[r2SCAN with HSE06's shift] amorphous Ge10Si5S85 (remark: a learned potential made the glass; this method failed a lab check: Tauc gap, between like materials): theoretical Tauc gap = 2.39 eV
[r2SCAN with HSE06's shift] melt-quenched amorphous (SnO₂)₀.₈₁₇(Al₂O₃)₀.₁₈₃ (remark: a learned potential made the glass): theoretical Tauc gap = 2.72 eV, refractive index at 633 nm = 1.979